| formula | symmetry | system | functional | remark | result |
|---|---|---|---|---|---|
| rhombohedral SrIn | R-3m | input structure in space group R-3m | HSE12s | - | elastic stiffness constant C13 15.26 GPa; elastic stiffness constant C33 20.45 GPa; elastic stiffness constant C44 25.12 GPa; Voigt-Reuss-Hill Poisson ratio ν_VRH 0.219; polycrystalline longitudinal sound velocity 3.029 km/s; polycrystalline shear wave velocity 1.817 km/s |
| VCo7 | P-6m2 | - | PBEsol | doubtful | elastic stiffness constant C13 133.4 GPa; elastic stiffness constant C33 476.1 GPa; elastic stiffness constant C44 113.6 GPa; highest spin magnetic moment among all atomic sites 1.489 μ_B; Voigt-Reuss-Hill Poisson ratio ν_VRH 0.283; polycrystalline longitudinal sound velocity 6.680 km/s |
| rhombohedral LaTlS2 | R-3m | at the lattice parameters of LaTlSe2 | optB88-vdW | - | elastic stiffness constant C13 12.73 GPa; elastic stiffness constant C33 42.81 GPa; elastic stiffness constant C44 13.56 GPa; Voigt-Reuss-Hill Poisson ratio ν_VRH 0.232; polycrystalline longitudinal sound velocity 3.131 km/s; polycrystalline shear wave velocity 1.850 km/s |
| tetragonal Sc2Co4SnGe | P4/nmm | - | PBEsol | - | elastic stiffness constant C13 117.9 GPa; elastic stiffness constant C33 270.6 GPa; elastic stiffness constant C44 91.33 GPa; highest spin magnetic moment among all atomic sites 0.703 μ_B; Voigt-Reuss-Hill Poisson ratio ν_VRH 0.288; polycrystalline longitudinal sound velocity 5.875 km/s |
| MgTe | P-3m1 | - | LDA | - | elastic stiffness constant C13 20.78 GPa; elastic stiffness constant C33 31.97 GPa; elastic stiffness constant C44 9.07 GPa; Voigt-Reuss-Hill Poisson ratio ν_VRH 0.359 |
| rhombohedral In2BiSe | R-3m | at the lattice parameters of In2BiTe | LDA | - | elastic stiffness constant C13 30.60 GPa; elastic stiffness constant C33 53.23 GPa; elastic stiffness constant C44 20.82 GPa; Voigt-Reuss-Hill Poisson ratio ν_VRH 0.328; polycrystalline longitudinal sound velocity 2.801 km/s; polycrystalline shear wave velocity 1.417 km/s |
| ScIrFeB2 | I-4m2 | - | PBEsol | - | elastic stiffness constant C13 172.2 GPa; elastic stiffness constant C33 284.1 GPa; elastic stiffness constant C44 118.8 GPa; highest spin magnetic moment among all atomic sites 1.094 μ_B; Voigt-Reuss-Hill Poisson ratio ν_VRH 0.303; polycrystalline longitudinal sound velocity 6.128 km/s |
| trigonal ZrPd2O6 | P-31m | - | r²SCAN | - | elastic stiffness constant C13 175.6 GPa; elastic stiffness constant C33 238.0 GPa; elastic stiffness constant C44 131.9 GPa; Voigt-Reuss-Hill Poisson ratio ν_VRH 0.313; polycrystalline longitudinal sound velocity 7.236 km/s; polycrystalline shear wave velocity 3.775 km/s |